Computed values

r2SCAN predicts that Ti substituting for Hf in Hf2Zn [I4/mmm] (1 in 18) has a substitutional energy of 0.16 eV.
PET-OMAD-S (machine-learned potential) gives silver incorporated on the indium sublattice in Hf2Nb2In [I4/mmm] (1 in 5) a substitutional energy of 0.31 eV.
PET-OMAD-S (machine-learned potential) predicts that selenium incorporated on the chlorine sublattice (site 2 of 3) in La4InCl5 [P-1] (1 in 20) has a substitutional energy of 0.09 eV.
r2SCAN predicts that Ti substituting for Sc (10-fold site) in Sc3FeSi3 [C2/m] (1 in 18) has a substitutional energy of 0.37 eV.
HSE06 predicts that antimony incorporated on the tin sublattice in Ag2MnSnS4 [I-4] (1 in 4) (remark: doubtful: it includes the strain energy of another functional's geometry) has a substitutional energy of 1.65 eV.
PET-OMat-S (machine-learned potential) predicts that copper incorporated on the zinc sublattice in SrZn2P2 [P-3m1] (1 in 12) has a substitutional energy of 0.64 eV.
PET-OMat-S+D3(BJ) (machine-learned potential) gives tin incorporated on the selenium sublattice in β-InSe (1 in 16) a substitutional energy of 2.43 eV.
HSE06 gives Sr substituting for Ta (site 1 of 2) in BiTaO4 [P-1] (1 in 4) a substitutional energy of 6.83 eV.
r2SCAN gives Ga substituting for Mn in MnAl6 [Cmcm] (1 in 4) a substitutional energy of 2.22 eV.
HSE06 predicts that Ir substituting for Ru in La2RuCo3 [P63/mmc] (1 in 6) has a substitutional energy of -0.95 eV.
r2SCAN predicts that Mn substituting for Nb in A15 Nb3Ge [Pm-3n] (1 in 24) has a substitutional energy of 0.21 eV.
r2SCAN+SOC predicts that As substituting for P in Ti4CP2N [P-3m1] (1 in 8) has a substitutional energy of 0.57 eV.